DFT results

r2SCAN+rVV10 run on pristine tantalum (110) substrate, Cl atom (bonded to 3 Ta of the surface) of the adsorbed product of the step WCl5 → WCl4* + Cl*, coverage 0.81 per nm² (remark: the product may have lower forms) finished: shortest Cl(adsorbate)–Ta(surface) bond length = 2.54 angstrom, distance from Cl to the farthest surface Ta atom bonded to it = 2.61 angstrom, vertical offset Δz from the highest non-H atom of the pre-adsorption surface = 1.9 angstrom